The (10-10) surface of Cu5In (P-62m) (7.9 Å film) was studied in r2SCAN+D3(BJ)-ATM, where its electron work function equals 4.5 eV.
Within DFT-PBEsol, a slab model of the (001) surface of TiRh (ca. 8 Å thick, outermost rhodium exchanged for iridium) is found to have an electron work function of 4.5 eV.
Within r2SCAN+SOC, the (100) surface plane of HfTa₂Ge₂ (P4/mbm, No. 127) (film 6.9 angstroms in thickness) is found to have an electron work function of 4.4 eV.
The (100) surface plane of WRuO₄ (Cmmm, No. 65) (film 10.2 angstroms in thickness) was studied in DFT-r2SCAN, where its electron work function equals 5.7 eV.
Within DFT (LDA), the (100) surface plane of NiBi₄ (P4/nbm, No. 125) (film 6.5 angstroms in thickness) is found to have an electron work function of 4.2 eV.
The (110) surface plane of Ir₂ZnGa (P4/mmm, No. 123) (film 8.5 angstroms in thickness) was studied in HISS, where its electron work function equals 5.0 eV.
Within DFT-r2SCAN, the (101) surface plane of L10 VIr (film 13.1 angstroms in thickness) is found to have an electron work function of 4.5 eV.
Within DFT-r2SCAN, the (110) surface plane of MgZrPdCu (F4̄3m, No. 216) (film 13.6 angstroms in thickness) is found to have an electron work function of 3.8 eV.
Within DFT-PBEsol, the (10-10) surface of TiCu2Al (P63/mmc) (3.5 Å film) is found to have an electron work function of 3.9 eV.
The (100) surface plane of YbCu₂Si₂ (I4/mmm, No. 139) (film 3.9 angstroms in thickness) was studied in r2SCAN+SOC, where its electron work function equals 4.0 eV.
The (101̄0) surface plane of Rh₅Co (P3̄m1, No. 164) (film 9.2 angstroms in thickness) was studied in r2SCAN+rVV10, where its electron work function equals 4.8 eV.
Within vdW-DF-cx, the (110) surface plane of BaSr₂Zn (P4mm, No. 99) (film 11.4 angstroms in thickness) is found to have an electron work function of 1.0 eV.
The (110) surface plane of TaRh₄Al₅ (P4/mmm, No. 123) (film 6.2 angstroms in thickness) was studied in optB88-vdW, where its electron work function equals 4.8 eV.
The (001) surface plane of In₂Te (C2/m, No. 12) (film 18.5 angstroms in thickness) was studied in DFT-HSE06, where its electron work function equals 4.2 eV.
Within OFR2, the (001) surface plane of NbGe (P2₁3, No. 198) (film 12.7 angstroms in thickness) is found to have an electron work function of 4.1 eV.
The (010) surface plane of AgGa₂Al₃ (C2/m, No. 12) (film 13.0 angstroms in thickness) was studied in DFT-r2SCAN, where its electron work function equals 4.2 eV.